DFT results

cyclo[C(CH2CH3)CH2CH2CHCHCH]* + * → cyclo[C(CH2CH3)CH2CHCHCHCH]* + H* over Mo(321) / rev-vdW-DF2 (remark: not checked against measurements) / surface reaction energy ΔE, each adsorbate in its own cell -0.54 eV